First-principles data

KNaLaNbO5 (P4/nmm, #129), ruthenium-on-niobium substitution, 1 in 4 / HSE12s (remark: doubtful: differences from other cells or methods may come from unequal k-meshes, smearings or other settings) / largest local magnetic moment (spin contribution): 1.696 μ_B
Li2MoOF5 (Cm) / r²SCAN+rVV10 (remark: doubtful: differences from other cells or methods may come from unequal k-meshes, smearings or other settings) / largest local magnetic moment (spin contribution): 0.536 μ_B
IrNi3Cu2 (P-3m1, #164) / DFT-LDA (remark: doubtful) / largest local magnetic moment (spin contribution): 0.230 μ_B
CaV2O5 (Cmcm, #63) / DFT (r2SCAN) / largest local magnetic moment (spin contribution): 0.777 μ_B
BaZrSiO5 (C2/c, #15), neutral hydrogen interstitial defect, 32-atom cell / DFT-LDA (remark: doubtful: differences from other cells or methods may come from unequal k-meshes, smearings or other settings) / largest local magnetic moment (spin contribution): 0.276 μ_B
orthorhombic CuGeO3 (Pmma, #51) / DFT-LDA (remark: not the ground state; doubtful) / largest local magnetic moment (spin contribution): 0.126 μ_B
SnSi11 (P31m, #157), neutral silicon vacancy defect (site 2 of 5), 36-atom cell / HSEsol / largest local magnetic moment (spin contribution): 0.000 μ_B
K8Sc4In4PO15 (Cm, #8) / r²SCAN+rVV10 / largest local magnetic moment (spin contribution): 0.491 μ_B
Cs4AgI3 (Cmmm), Te substituting for I (site 2 of 2), 1 in 12 / DFT (r2SCAN) (remark: doubtful) / largest local magnetic moment (spin contribution): 0.549 μ_B
Sc2MnTeO8 (Cmmm) / r²SCAN+rVV10 / largest local magnetic moment (spin contribution): 2.639 μ_B
MoBiF6 (R-3, #148) / r²SCAN+rVV10 / largest local magnetic moment (spin contribution): 1.979 μ_B
(001)-oriented GdBiO4 surface (P2_1/c, #14), 7.7 Å film / DFT (r2SCAN) / largest local magnetic moment (spin contribution): 6.910 μ_B
Cs2MoBr6 (Fm-3m) / hybrid DFT (HSE06) / largest local magnetic moment (spin contribution): 1.760 μ_B
Ac2SiBr2, neutral Si-on-Br antisite in a sheet, 35-atom cell / hybrid DFT (HSE06) / largest local magnetic moment (spin contribution): 0.072 μ_B
CrAlF6 (R-3, #148) / r²SCAN+rVV10 / largest local magnetic moment (spin contribution): 2.548 μ_B
(11-20)-oriented KGdS2 surface (R-3m, #166), 6.1 Å film / hybrid DFT (HSE06) / largest local magnetic moment (spin contribution): 6.874 μ_B
RbCrSnSe4 (Pm, #6) / DFT (PBEsol) (remark: doubtful: the moment doesn't fit the electron count, so bands are partly filled on this k-mesh) / largest local magnetic moment (spin contribution): 2.795 μ_B
InVO4-I, iridium-on-vanadium substitution (site 1 of 2), 1 in 4 / DFT (PBEsol) (remark: doubtful: the result may have an error that comes from the set-up or the analysis) / largest local magnetic moment (spin contribution): 0.747 μ_B
(010)-oriented Na2Li2NpO5 surface (Cm, #8), 6.7 Å film / hybrid DFT (HSE06) / largest local magnetic moment (spin contribution): 1.021 μ_B
CsKO2 (C2/c, #15), neutral cesium vacancy defect, 32-atom cell / DFT (r2SCAN) (remark: doubtful: the cell's symmetry or starting geometry may have kept it from a lower structure) / largest local magnetic moment (spin contribution): 0.139 μ_B
MgAl2O4 (Cmcm, #63), rhenium-on-magnesium substitution, 1 in 6 / DFT (r2SCAN) (remark: doubtful) / largest local magnetic moment (spin contribution): 0.621 μ_B
(010)-oriented MnCoB2 surface (Pmc2_1, #26), 7.9 Å film / hybrid DFT (HSE06) / largest local magnetic moment (spin contribution): 3.894 μ_B
MnSbSe2Br (Pnma, #62) / hybrid DFT (HSE06) (remark: not the ground state) / largest local magnetic moment (spin contribution): 4.619 μ_B
CdFe2O4 (I4_1/amd, #141) / MS1 / largest local magnetic moment (spin contribution): 4.095 μ_B